First-principles data

G₀W₀@r2SCAN, before the exciton run on Na2TiSe2S in Imm2 finished: one-shot GW bandgap before subtracting the exciton binding energy = 2.53 eV
r2SCAN+rVV10 run on LiCrSnSe4 in P2/m finished: mass per unit volume = 5.26 g cm⁻³, decomposition energy ΔEd (compound minus competing phases) = 15 meV/atom, cohesive energy = 3.63 eV/atom
PBE run on LuBN in Cmcm, No. 63 finished: volume per atom = 11.0 A^3/atom
r2SCAN+rVV10 run on ZnTl2GeTe4 in I-42m, No. 121 finished: static dielectric constant κ = 30.3
r²SCAN run on Li5TiN3 in Imm2 finished: formation enthalpy = -0.99 eV/atom
r2SCAN+rVV10 run on scandium(II) chloride in P-3m1, No. 164 finished: mass per unit volume = 2.91 g cm⁻³, decomposition energy ΔEd (compound minus competing phases) = 47 meV/atom, cohesive energy = 4.52 eV/atom, N(EF) = 0.58 per eV per atom
r2SCAN with spin-orbit coupling, by independent particles and with the shift to HSE06's gap, where absorption reaches 1 per μm run on Ba2OTe in P4/nmm, No. 129, gap: HSE06, wavelength: 589, thickness: 500 finished: photon energy at which the absorption coefficient reaches 1 μm⁻¹ with spin-orbit coupling = 2.64 eV
r²SCAN run on Zn5Li7Ge3 in P3m1, No. 156 finished: volume per atom = 14.3 A^3/atom
r²SCAN run on yttrium oxytungstate in P2_12_12_1, No. 19 finished: ion-clamped dielectric constant = 4.31, frequency of the lowest-lying optic mode at the zone centre = 72 cm-1, maximum zone-center phonon frequency with LO-TO splitting = 848 cm-1, mean infrared-active phonon frequency = 220 cm-1
HSE06 run on strontium magnesium niobate in P-3m1, No. 164 finished: calculated smallest direct gap = 4.49 eV
HSE06 run on TiTl2O3 in Cmcm, No. 63 finished: calculated bandgap energy = 2.73 eV
an independent-particle absorption spectrum (r2SCAN+D4, shifted to HSE06's gap) run on paraelectric SbSI in Pnma (remark: by direct transitions alone, 0.16 eV above the indirect gap) finished: absorption onset (α = 1 μm⁻¹) = 2.46 eV